Compound, Symmetry, Case, Theory, Remark, Result
Al2RhIrFe2Ti2, P-4m2, "neutral vacancy on the Ir sublattice (V_Ir), pure-element reservoirs, 32-atom supercell", HSE06, doubtful: it includes the strain energy of another functional's geometry, E_form 5.8 eV
Sr3MgAg8, Cm, "neutral Mg-on-Sr antisite (next to 12 Ag, 3 Mg and 1 Sr), 36-atom cell", HSE06, -, mean density of states in a window of roughly ±0.4 eV centred on EF 0.400 states/eV per atom
ordered In0.8Ga0.2As0.4Sb0.6(100) slab, Imm2, d_slab = 6.7 Å, HSE06, -, E_vac − E_CBM 4.3 eV
Fe3Sn, P63/mmc, "(10-10) surface, 4.6 Å film", r2SCAN, -, electron work function 4.6 eV
YCuZn, P-62m, "(10-10) surface, 18.3 Å film", PBEsol, -, mean density of states in a window of roughly ±0.2 eV centred on EF 0.868 states/eV per atom
Ni2Nb, Cmcm, -, LDA, -, mean density of states in a window of roughly ±0.2 eV centred on EF 0.717 states/eV per atom
Al4NAs3, C2, "neutral As vacancy (site 1 of 2), 48-atom cell, from the pure elements", LDA, doubtful: it includes the strain energy of another functional's geometry, E_form 1.8 eV
ordered Sn0.6Ge0.4, Cm, -, r2SCAN, -, mean density of states in a window of roughly ±0.4 eV centred on EF 0.078 states/eV per atom
AlGa2LaMg, I-4m2, "neutral vacancy on the Mg sublattice (V_Mg), pure-element reservoirs, 25-atom supercell", PBEsol, -, E_form 0.9 eV
La6AgGa, C2/m, "Cu substituting for Ag, 1 in 4", HSE06, -, mean density of states in a window of roughly ±0.4 eV centred on EF 1.015 states/eV per atom
KH2N, P2_12_12, "neutral N interstitial (N_i), 32-atom simulation cell", PBEsol, -, calculated largest energy gap near the Fermi level 1.005 eV; calculated electronic gap between occupied and empty levels 1.005 eV
Hf2CoNi6, C2/m, "(001) surface, 17.8 Å film", r2SCAN, -, γ_surf 2.4 J/m2